Simulation summary

PET-OMat-S (machine-learned potential) gives trigonal Al1 Ga2 P1 Sb2 (P3m1, #156) a formation energy from the elements of -0.2 eV per atom.
r²SCAN predicts that Sr4Mg2Sb3As (Cm) has a formation energy from the elements of -1.2 eV per atom.
rVV10 predicts that trigonal ordered Mg1.5Zn0.5PtSi (P3m1, #156) has a formation energy from the elements of -0.5 eV per atom.
GGA-PBEsol gives tetragonal vanadium zirconium tantalum oxide VZrTaO6 (P42nm, #102) a formation energy from the elements of -2.9 eV per atom.
HSE gives cubic HfRu2In intermetallic (Fm-3m, #225) (remark: doubtful: it includes the strain energy of another functional's geometry) a formation energy from the elements of -0.6 eV per atom.
r2SCAN+rVV10 gives trigonal Pt1 S3 Se1 Ta1 (P3m1, #156) a formation energy from the elements of -0.8 eV per atom.
GGA-PBEsol predicts that ScCu2AlO4 (P-3m1) has a formation energy from the elements of -2.2 eV per atom.
r²SCAN predicts that monoclinic barium bismuth niobium oxide Ba2BiNbO6 (C2/m, #12) has a formation energy from the elements of -2.7 eV per atom.
PET-MAD-S 1.6+D3(BJ) (machine-learned potential) predicts that monoclinic Bi1 P1 S1 Te2 (P2/m, #10) has a formation energy from the elements of -0.1 eV per atom.
mBEEF predicts that ScInF4 (C2/c) (remark: doubtful: it includes the strain energy of another functional's geometry) has a formation energy from the elements of -3.4 eV per atom.
rev-vdW-DF2 gives tetragonal strontium calcium ruthenium oxide Sr2CaRuO6 (I4/m, #87) a formation energy from the elements of -2.4 eV per atom.
SG4 predicts that tetragonal V4Ru6ZnIn intermetallic (I4/mmm, #139) has a formation energy from the elements of -0.3 eV per atom.